Al2NP (Pmc21), -2% biaxial strain in the (010) plane; PBEsol; calculated smallest direct gap 0.490 eV
Co₃Si (Pm3̄m, cubic), +1.5% biaxial strain in the (111) plane; r2SCAN (remark: doubtful: the run may have ended in a false, metastable or unconverged electronic or spin state); volume 11 Å³ per atom
Mg₃BeTe₄ (P4̄3m, cubic); HSE06; calculated band gap 3.2 eV
NaIrTe₂ (P6₃/mmc, hexagonal); PET-OMat-S (machine-learned potential) (remark: without LO-TO splitting); highest zone-center phonon frequency 174 cm⁻¹
PdSe₂F (C222₁, orthorhombic); HSE06; density of states within about 0.2 eV of the Fermi level 0.335 states/eV per atom
MgCd₂S₂Te (P3m1, trigonal); HSE06; lowest optical phonon at the zone centre (negative if imaginary) 35.17 cm⁻¹
Ge3SnC4 (P-6m2); HSE06; calculated band gap 1.5 eV
wurtzite AlP (P63mc), at 1 GPa; r2SCAN; lattice constant a 3.848 Å; lattice constant c 6.324 Å; density 2.374 g/cm³; mean distance to the nearest neighbour 2.359 Å; shortest distance from Al to its first shell of neighbours 2.359 Å; longest distance from Al to its first shell of neighbours 2.369 Å [experiment: AlP (zincblende, F-43m) at ambient pressure: density = 2.42 g/cm³ (298 K)]
Cd2ScIn3O8 (R-3m); PBEsol; static dielectric constant 12
MgTi₂Zn (P4mm, tetragonal); r2SCAN+SOC; volume 17 Å³ per atom
CaMg₂Bi₂ (P3̄m1, trigonal), +0.75% biaxial strain in the (0001) plane; PET-OMAD-S (machine-learned potential); energy relative to the unstrained cell 0.824 meV/atom; mean in-plane stress, positive in tension 0.582 GPa
SrBi₂HfO₆ (R3, rhombohedral), at 3 GPa; HSE12; calculated band gap 4.6 eV
NiAu₂Sn₂ (P6̄m2, hexagonal); PBEsol; lowest optical phonon at the zone centre (negative if imaginary) 32.36 cm⁻¹
TiAl (Pnma, orthorhombic); PBEsol; formation energy -0.4 eV per atom [experiment: TiAl (P4/mmm): formation enthalpy = -75 kJ/mol]
MnCoAl (P4/nmm, tetragonal); HSE06 (remark: doubtful); lowest optical phonon at the zone centre (negative if imaginary) 116.4 cm⁻¹
Hg₃MoN₄ (Pmn2₁, orthorhombic); PBEsol; lowest optical phonon at the zone centre (negative if imaginary) 15.24 cm⁻¹